With PBE+D3(BJ), we obtain for ordered MoTe0.5S0.5Se (R3m) (1 + 1 superlattice) an elastic constant C33 of 59.45 GPa, an elastic constant C44 of 22.45 GPa and a Poisson's ratio from the Hill-averaged bulk and shear moduli of 0.210.
With DFT-PBEsol, we obtain for Cd2MgZnO4 (P-4m2) (1 + 1 superlattice) an elastic constant C33 of 140.7 GPa, an elastic constant C44 of 40.77 GPa, a Poisson's ratio from the Hill-averaged bulk and shear moduli of 0.393, a longitudinal acoustic velocity (polycrystalline average) of 5.187 km/s, a transverse acoustic velocity vT in polycrystalline form of 2.174 km/s and a Debye temperature ΘD from the average sound velocity of 305.1 K.
Calculations on ordered W0.5Mo0.5SeS (P-6m2) (2 + 2 superlattice) with GFN1-xTB (tight binding) yield an elastic constant C33 of 78.61 GPa, an elastic constant C44 of 9.35 GPa, a frequency of the highest optical mode at Γ in the computed cell of 436.2 cm^-1 and a Poisson's ratio from the Hill-averaged bulk and shear moduli of 0.267.
Calculations on Ag2 La1 (P6/mmm) with DFT-PBEsol yield an elastic constant C33 of 48.04 GPa, an elastic constant C44 of 24.73 GPa, a Poisson's ratio from the Hill-averaged bulk and shear moduli of 0.352, a longitudinal acoustic velocity (polycrystalline average) of 3.207 km/s, a transverse acoustic velocity vT in polycrystalline form of 1.533 km/s and a Debye temperature ΘD from the average sound velocity of 179.6 K.
Calculations on AlInB2Sb4 (P-4m2) (1 + 1 superlattice) with PBE+D3(BJ) yield an elastic constant C33 of 119.1 GPa, an elastic constant C44 of 43.56 GPa, a Poisson's ratio from the Hill-averaged bulk and shear moduli of 0.280, a Vickers hardness (empirical model) of 5.221 GPa, a longitudinal acoustic velocity (polycrystalline average) of 4.545 km/s and a transverse acoustic velocity vT in polycrystalline form of 2.512 km/s.
With DFT-PBE, we obtain for ordered ZnSe0.25S0.25Te0.5 (P3m1) (1 + 1 superlattice) an elastic constant C33 of 104.3 GPa and an elastic constant C44 of 20.64 GPa.
Calculations on CuAu-ordered Ga2PAs (P-4m2) with DFT-PBEsol yield an elastic constant C33 of 121.5 GPa, an elastic constant C44 of 60.49 GPa, a Poisson's ratio from the Hill-averaged bulk and shear moduli of 0.242, a Vickers hardness (empirical model) of 7.242 GPa, a longitudinal acoustic velocity (polycrystalline average) of 5.433 km/s and a transverse acoustic velocity vT in polycrystalline form of 3.170 km/s.
With DFT-PBE, we obtain for Ag1 In1 Ni2 (P4/mmm) an elastic constant C33 of 156.9 GPa, an elastic constant C44 of 81.57 GPa, a frequency of the highest optical mode at Γ in the computed cell of 213.9 cm^-1, a Poisson's ratio from the Hill-averaged bulk and shear moduli of 0.322, a longitudinal acoustic velocity (polycrystalline average) of 4.561 km/s and a transverse acoustic velocity vT in polycrystalline form of 2.335 km/s.
With DFT-PBEsol, we obtain for ordered AlSb0.25As0.75 (P3m1) an elastic constant C33 of 136.5 GPa, an elastic constant C44 of 27.70 GPa, a frequency of the highest optical mode at Γ in the computed cell of 373.6 cm^-1, a Poisson's ratio from the Hill-averaged bulk and shear moduli of 0.277, a Vickers hardness (empirical model) of 5.226 GPa and a longitudinal acoustic velocity (polycrystalline average) of 5.391 km/s.
Calculations on ordered Mg0.25Cd0.25Zn0.5O (P-4m2) (1 + 1 superlattice) with DFT (LDA) yield an elastic constant C33 of 162.3 GPa, an elastic constant C44 of 46.46 GPa, a Poisson's ratio from the Hill-averaged bulk and shear moduli of 0.394, a longitudinal acoustic velocity (polycrystalline average) of 5.769 km/s, a transverse acoustic velocity vT in polycrystalline form of 2.409 km/s and a Debye temperature ΘD from the average sound velocity of 350.6 K.
Calculations on ordered Mg0.5Cd0.5O (P-4m2) with WC yield an elastic constant C33 of 124.1 GPa, an elastic constant C44 of 45.56 GPa, a frequency of the highest optical mode at Γ in the computed cell of 501.3 cm^-1, a Poisson's ratio from the Hill-averaged bulk and shear moduli of 0.388, a longitudinal acoustic velocity (polycrystalline average) of 5.367 km/s and a transverse acoustic velocity vT in polycrystalline form of 2.299 km/s.